Calculated properties

## Ni(CH2CHCH2) on Ni/Si-terminated NiSi(111) with 13.0 preadsorbed Si atoms per nm², slab area 1.16 × 10⁻¹⁴ cm² per cell
rev-vdW-DF2 results
q_Bader(ads): -0.76 e
work function shift upon adsorption: -0.36 eV
highest adsorbate normal-mode frequency (harmonic approximation): 3118 cm^-1

## W(CO)6 adsorbed on Ir(111), with a quarter layer of O in fcc hollows (2×2), coverage 0.98 per nm², intact
r²SCAN+rVV10 results
remark: at best metastable, as a reacted form is lower in r2SCAN+rVV10
total Bader charge summed over the adsorbate atoms, net of nuclear charge: -0.02 e
Δφ upon adsorption: -0.50 eV

## CH3CH(CH3)NH* on Al/Ni-terminated NiAl(110)
rev-vdW-DF2 results
q_Bader(ads): -0.67 e
ΔWF on adsorption, 0.94 nm² per adsorbate: -0.65 eV
highest adsorbate normal-mode frequency (harmonic approximation): 3305 cm^-1

## Ru(CH3C(O)CHC(CH2)O)(acac)(CO)2 adsorbed on Ru(10-11), acac: acetylacetonate
rev-vdW-DF2 results
q_Bader(ads): -1.69 e
ΔWF on adsorption, 1.59 nm² per adsorbate: -0.99 eV
highest adsorbate normal-mode frequency (harmonic approximation): 3113 cm^-1

## Ti(CH3CH(CH3)O)(CH3C(CH3)O) adsorbed on Si-terminated C54-TiSi2(111)
rev-vdW-DF2 results
q_Bader(ads): 0.09 e
ΔWF on adsorption, 1.36 nm² per adsorbate: -0.41 eV
highest adsorbate normal-mode frequency (harmonic approximation): 3017 cm^-1

## atomic F adsorbed on Si(111), with one Cl on each top Si atom, coverage 0.87 per nm²
r²SCAN+rVV10 results
remark: a bond of the surface opens
total Bader charge summed over the adsorbate atoms, net of nuclear charge: -0.89 e
vacuum-level change caused by the adsorbate: 0.03 eV
adsorbate magnetic moment, Hirshfeld spin analysis, magnitude: 0.01 Bohr magnetons

## Ir(PF3)4* on Al/Ir-terminated IrAl(110)
rev-vdW-DF2 results
remark: some starts fell apart, so it may be short-lived
q_Bader(ads): -0.80 e
ΔWF on adsorption, 1.79 nm² per adsorbate: 0.24 eV
highest adsorbate normal-mode frequency (harmonic approximation): 864 cm^-1

## CHC(O)O adsorbed on Rh(211)
rev-vdW-DF2 results
q_Bader(ads): -0.80 e
ΔWF on adsorption, 1.07 nm² per adsorbate: 0.20 eV
highest adsorbate normal-mode frequency (harmonic approximation): 2941 cm^-1

## SiMe(OMe)3 adsorbed on bare Cu(111), intact molecule, surface coverage 1.14 nm^-2
r²SCAN+rVV10 results
total Bader charge summed over the adsorbate atoms, net of nuclear charge: -0.05 e
Δφ upon adsorption: -1.42 eV

## SF6 adsorbed on bare θ-TaN(0001), ending in Ta, coverage 1.12 per nm², intact
r²SCAN+rVV10 results
remark: the surface is metastable, as it has a lower form; at best metastable, as a reacted form is lower in r2SCAN+rVV10
total Bader charge summed over the adsorbate atoms, net of nuclear charge: -0.08 e
Δφ upon adsorption: -0.19 eV

## surface-bound (CH3)3CNH on silicon-terminated tetragonal MoSi2(112)
rev-vdW-DF2 results
q_Bader(ads): -0.74 e
ΔWF on adsorption, 1.24 nm² per adsorbate: -0.41 eV
highest adsorbate normal-mode frequency (harmonic approximation): 3429 cm^-1

## atomic I adsorbed on Si-terminated PtSi(011) (axes b < a < c) precovered with 6.3 Cl per nm², slab area 1.58 × 10⁻¹⁴ cm² per cell
rev-vdW-DF2 results
remark: the surface itself rearranges
q_Bader(ads): -0.14 e
work function shift upon adsorption: -0.12 eV
highest adsorbate normal-mode frequency (harmonic approximation): 119 cm^-1

## OH adsorbed on a free monolayer of MoS2, with one top S in 16 missing, coverage 0.72 per nm², intact
r²SCAN+rVV10 results
total Bader charge summed over the adsorbate atoms, net of nuclear charge: -0.59 e
vacuum-level change caused by the adsorbate: -0.17 eV
adsorbate magnetic moment, Hirshfeld spin analysis, magnitude: 0.09 Bohr magnetons

## HBr* on bixbyite In2O3(111) fluorinated with 3.4 bridging F per nm², intact molecule, surface coverage 0.56 nm^-2
r²SCAN+rVV10 results
remark: at best metastable, as a reacted form is lower in r2SCAN+rVV10
total Bader charge summed over the adsorbate atoms, net of nuclear charge: 0.07 e
vacuum-level change caused by the adsorbate: -0.24 eV

## Al(acac)(CH3) on the Mo(111) surface, acac: acetylacetonate
rev-vdW-DF2 results
q_Bader(ads): -0.79 e
ΔWF on adsorption, 1.2 nm² per adsorbate: -0.51 eV
highest adsorbate normal-mode frequency (harmonic approximation): 3026 cm^-1

## SiH3(NEt2) adsorbed on bare α-Al2O3(0001), intact molecule, surface coverage 0.73 nm^-2
r²SCAN+rVV10 results
remark: partly dissociated, with a bond stretched by over 18%; at best metastable, as a reacted form is lower in r2SCAN+rVV10
total Bader charge summed over the adsorbate atoms, net of nuclear charge: 0.03 e
vacuum-level change caused by the adsorbate: -0.37 eV

## SiH2N(CH3)2 adsorbed on the ScSi (010) face terminated by scandium and silicon (c axis shortest, b axis longest)
rev-vdW-DF2 results
remark: the program warned about an electronic state
q_Bader(ads): -0.73 e
ΔWF on adsorption, 1.16 nm² per adsorbate: 0.37 eV
highest adsorbate normal-mode frequency (harmonic approximation): 3003 cm^-1

## HNMe2 adsorbed on bare GaAs(110), intact molecule, surface coverage 0.74 nm^-2
r²SCAN+rVV10 results
total Bader charge summed over the adsorbate atoms, net of nuclear charge: 0.10 e
vacuum-level change caused by the adsorbate: -0.70 eV

## InMe3 adsorbed on fluorinated monoclinic HfO2(-111), with 18.3 F per nm², intact molecule, surface coverage 0.76 nm^-2
r²SCAN+rVV10 results
remark: partly dissociated, with a bond stretched by over 18%; the surface is metastable, as it has a lower form; at best metastable, as a reacted form is lower in r2SCAN+rVV10; a bond of the surface opens
total Bader charge summed over the adsorbate atoms, net of nuclear charge: 0.33 e
vacuum-level change caused by the adsorbate: -1.34 eV

## B2H6 adsorbed on α-cristobalite SiO2(101) with 4.9 × 10¹⁴ single silanols per cm², intact molecule, surface coverage 0.61 nm^-2
r²SCAN+rVV10 results
total Bader charge summed over the adsorbate atoms, net of nuclear charge: 0.01 e
vacuum-level change caused by the adsorbate: -0.12 eV

## SiIOCH(CH2N(CH3)2)(CH3) adsorbed on Si-terminated NiSi2(111)
rev-vdW-DF2 results
q_Bader(ads): -0.18 e
ΔWF on adsorption, 1.15 nm² per adsorbate: -0.74 eV
highest adsorbate normal-mode frequency (harmonic approximation): 3047 cm^-1

## GeH4 on (2×1) Si0.5Ge0.5(100) with the dimer dangling bonds saturated by chlorine, one Cl per dimer atom, intact molecule, surface coverage 0.82 nm^-2
r²SCAN+rVV10 results
remark: one random arrangement of the alloy
total Bader charge summed over the adsorbate atoms, net of nuclear charge: 0.01 e
vacuum-level change caused by the adsorbate: 0.00 eV

## NH2 adsorbed on Al-terminated Al3Ta(110)
rev-vdW-DF2 results
q_Bader(ads): -0.89 e
ΔWF on adsorption, 1.4 nm² per adsorbate: -0.25 eV
highest adsorbate normal-mode frequency (harmonic approximation): 3402 cm^-1

## CHCHCC adsorbed on Si-terminated CoSi2(111)
rev-vdW-DF2 results
q_Bader(ads): -2.13 e
ΔWF on adsorption, 1.12 nm² per adsorbate: -0.40 eV
highest adsorbate normal-mode frequency (harmonic approximation): 3062 cm^-1